1. reaction Ru(chd)(CO)* → Ru(chd)* + CO* on Ru/Si-terminated CsCl-type RuSi(110) precovered with 14.4 Si per nm², 0.97 nm² cell, chd: 1,3-cyclohexadiene: rev-vdW-DF2 (remark: this method missed its lab check on clean surfaces' barriers; the surface itself rearranges; an adsorbed state may be short-lived; the saddle has no imaginary mode on a rigid slab) reverse reaction barrier with respect to separately adsorbed products 0.85 eV
2. the reaction HCOOH* → CHOH* + O* on Ru(0001) precovered with 1.3 dmbd per nm², 1.59 nm² cell, dmbd: 2,3-dimethylbutadiene: rev-vdW-DF2 (remark: this method missed its lab check on clean surfaces' barriers; an adsorbed state may be short-lived) reverse reaction barrier with respect to separately adsorbed products 1.28 eV
3. SiH2Cl2* → SiHCl2* + H*, Co/Si-terminated CoSi(100), 2.6 acac nm⁻² precoverage, 1.56 nm² cell, acac: acetylacetonate: r2SCAN+rVV10//rev-vdW-DF2 (remark: the same calculation in rev-vdW-DF2 missed its lab check on clean surfaces' barriers; the slab's lower magnetic state isn't used) reverse reaction barrier with respect to separately adsorbed products 0.84 eV